First-principles data

The (110) surface of Sc4RuPd3 (P4/mmm) (6.8 Å film) was studied in HISS, where its theoretical bandgap equals 0.00 eV.
The (001) surface of orthorhombic FeAl (Imma, No. 74) (8.2 Å film) was studied in GGA-PBEsol, where its workfunction equals 4.35 eV.
Within HSE, monoclinic Mg2TeO5 (C2/c, No. 15) (remark: doubtful: it includes the strain energy of another functional's geometry) is found to have an enthalpy of formation of -2.02 eV per atom.
Within r2SCAN+D3(BJ), monoclinic BaSeP2O8 (C2/m, No. 12) (remark: doubtful) is found to have an electron effective mass of 1.02 m_e.
A neutral vacancy on the tellurium sublattice (V(Te)) in rhombohedral CdSnSeTe (R3m, No. 160) (28-atom cell, from the pure elements) was studied in r2SCAN+D3(BJ) (remark: doubtful: it includes the strain energy of another functional's geometry), where its E_form equals 1.64 eV.
Experimentally, undoped HgS (P3121) has a band gap of 2.0 eV (red form). Gallium incorporated on the mercury sublattice (Ga(Hg)) (4-fold site) in orthorhombic HgS (Pmn21, No. 31) (1 in 12) was studied in HSE06+D3(BJ), where its theoretical largest eigenvalue gap in the neighborhood of the Fermi level equals 0.386 eV and its theoretical HOMO-LUMO gap equals 0.000 eV.
Within PET-OMat-S (machine-learned potential), YMnPdSi2 (I-4m2) is found to have a minimum optical phonon frequency ω_min at the Γ point (imaginary modes negative) of 132.4 cm^-1.
tetragonal TiIrPt2 (P4/mmm, No. 123) was studied in r²SCAN, where its D(E) averaged from about 0.4 eV below to about 0.4 eV above EF equals 0.492 states/eV per atom.
rhombohedral Sr3Nb2O8 (R-3m, No. 166) was studied in G0W0+BSE, where its binding energy E_bind of the lowest momentum-direct exciton equals 0.853 eV, its energy of the lowest optically active exciton equals 5.659 eV, its optical reflectance for 589 nm light equals 9.831 % and its 589 nm refractive index equals 1.914.
Within GGA-PBEsol, the (001) surface of monoclinic TiSiGe (P2/c, No. 13) (4.2 Å film) is found to have a workfunction of 3.92 eV.
Within GGA-PBEsol, the (10-10) surface of Ca4Zn3Sn (R-3m) (4.5 Å film) is found to have a D(E) averaged from about 0.2 eV below to about 0.2 eV above EF of 0.859 states/eV per atom.
Within GGA-PBEsol, monoclinic La2YIn3Se6 (C2/m, No. 12) is found to have a cell volume per atom of 29.2 Å^3/atom.
Within r2SCAN+rVV10, the (101) surface of Ti2TaCo3 (P4/mmm) (8.2 Å film) is found to have a D(E) averaged from about 0.2 eV below to about 0.2 eV above EF of 0.794 states/eV per atom.
Indium incorporated on the silver sublattice (In(Ag)) in orthorhombic AgCu7 (Cmmm, No. 65) (1 in 4) was studied in r²SCAN, where its D(E) averaged from about 0.4 eV below to about 0.4 eV above EF equals 0.287 states/eV per atom.
A neutral antimony-on-gallium antisite defect (Sb(Ga)) (site 5 of 5) in monoclinic ordered Ga0.625Al0.375As0.25Sb0.75 (Pm, No. 6) (32-atom cell, from the pure elements) was studied in PET-OMat-S+D3(BJ) (machine-learned potential), where its E_form equals 1.43 eV.
Sodium incorporated on the niobium sublattice (Na(Nb)) in M-fergusonite LuNbO4 (1 in 4) was studied in PBEsol+SOC, where its net magnetic moment of the simulation cell (spin only) equals 3.991 μ_B, its max. atomic spin moment ms equals 0.625 μ_B and its maximum absolute local orbital moment equals 0.019 μ_B.